First-principles data

crystal	symmetry	system	functional	result
ScCoSi	P4/nmm, No. 129	on the lattice of LuCoSi	PBEsol	density of states within about 0.2 eV of the Fermi level 0.712 states/eV per atom
Heusler LiPd2Ge	-	-	LDA	density of states within about 0.2 eV of the Fermi level 0.436 states/eV per atom; mean Fermi velocity 7.264 10⁵ m/s
TaIrPtNi	I-4m2	-	r²SCAN	density of states within about 0.2 eV of the Fermi level 0.672 states/eV per atom; mean Fermi velocity 3.589 10⁵ m/s
IrNiCu	I4mm, No. 107	at 10 GPa	LDA	density of states within about 0.2 eV of the Fermi level 1.182 states/eV per atom; mean Fermi velocity 2.879 10⁵ m/s
Fe4Ir	I4/m, No. 87	-	vdW-DF-C09	density of states within about 0.2 eV of the Fermi level 0.850 states/eV per atom; spin polarisation near the Fermi level 15.53 %; largest spin moment on one atom 2.594 μB
Ti2NbCu6	P6/mmm, No. 191	-	HSE06	density of states within about 0.2 eV of the Fermi level 0.432 states/eV per atom
Sc2Ni2Ge	Immm, No. 71	-	r²SCAN	density of states within about 0.2 eV of the Fermi level 0.694 states/eV per atom
AgCu2AuSn2	I4mm, No. 107	+3.6% shear strain between [110] and [001]	PBEsol	density of states within about 0.2 eV of the Fermi level 0.301 states/eV per atom; energy relative to the unstrained cell 1.517 meV/atom; shear stress 0.740 GPa